Simulation summary

La5Co4 (C2/m) was studied in r2SCAN, where its mean Bader charge (La) equals 0.93 e and its mean Bader charge (Co) equals -1.16 e.
D023 titanium trialuminide was studied in r2SCAN, where its mean Bader charge (Ti) equals 0.89 e and its mean Bader charge (Al) equals -0.30 e.
Within r2SCAN, Sc₄BiPTe₂ (#10) is found to have a mean Bader charge (Sc) of 1.59 e, a mean Bader charge (Bi) of -1.57 e, a mean Bader charge (P) of -2.05 e and a mean Bader charge (Te) of -1.36 e.
Sr₃LaCu₂O₈ (#38) was studied in r2SCAN, where its mean Bader charge (Sr) equals 1.59 e, its mean Bader charge (La) equals 2.12 e, its mean Bader charge (Cu) equals 1.39 e and its mean Bader charge (O) equals -1.21 e.
Ni₅GaB (#123) was studied in r2SCAN, where its mean Bader charge (Ni) equals -0.03 e, its mean Bader charge (Ga) equals 0.45 e and its mean Bader charge (B) equals -0.28 e.
Sr₄Cu₂Au₅ (#10) was studied in r2SCAN, where its mean Bader charge (Sr) equals 1.41 e, its mean Bader charge (Cu) equals -0.42 e and its mean Bader charge (Au) equals -0.96 e.
Within r2SCAN, La₂Zn₁₅In₂ (#166) is found to have a mean Bader charge (La) of 1.37 e, a mean Bader charge (Zn) of -0.17 e and a mean Bader charge (In) of -0.10 e.
Within r2SCAN, Ba₂LaNbO₆ (#87) is found to have a mean Bader charge (Ba) of 1.58 e, a mean Bader charge (La) of 2.09 e, a mean Bader charge (Nb) of 2.87 e and a mean Bader charge (O) of -1.35 e.
Within r2SCAN, MgZr₂Se₄ (#10) is found to have a mean Bader charge (Mg) of 1.68 e, a mean Bader charge (Zr) of 1.80 e and a mean Bader charge (Se) of -1.32 e.
NpSnCl₆ (#148) was studied in r²SCAN+U, where its mean Bader charge (Np) equals 2.36 e, its mean Bader charge (Sn) equals 1.42 e and its mean Bader charge (Cl) equals -0.63 e.
Within r2SCAN, rubidium hexafluorozirconate (#164) is found to have a mean Bader charge (Rb) of 0.92 e, a mean Bader charge (Zr) of 2.85 e and a mean Bader charge (F) of -0.78 e.
Within r2SCAN, Ca2PtAg (P21/m) is found to have a mean Bader charge (Ca) of 1.37 e, a mean Bader charge (Pt) of -1.79 e and a mean Bader charge (Ag) of -0.95 e.